HSE06 run on SiS2 (#205), (0 0 1) surface, 8.5 Å slab (remark: doubtful: the cells may differ in a second way, such as a distortion that only some of them made, so their differences needn't come from the stated change) finished: ionization potential (IP) = 5.68 eV
Stillinger-Weber (force field) run on ordered Cd0.75Hg0.25Se0.25Te0.75 (#160) finished: frequency of the lowest Γ-point optical mode (negative values denote imaginary frequencies) = 33.07 cm⁻¹
LDA run on ZrTa4C5 (C2/m), neutral Ta vacancy (site 2 of 2), 30-atom cell, from the pure elements (remark: doubtful: it includes the strain energy of another functional's geometry) finished: energy of formation = 6.50 eV
LDA run on ordered Sn0.5Ge0.5 (#187), (0001) surface, H-capped slab of thickness 7.0 Å finished: nucleus-to-nucleus film thickness excluding hydrogen atoms = 4.137 angstrom, minimum pair distance r_min (H atoms omitted) = 2.446 angstrom